InCu3O2 (P2) / DFT-PBEsol (remark: doubtful) / formation enthalpy: -0.43 eV per atom
(100)-oriented tetragonal STO surface (I4/mcm), film 8.3 angstroms in thickness / DFT-r2SCAN (remark: doubtful: it includes the strain energy of another functional's geometry) / surface formation energy: 1.21 J/m^2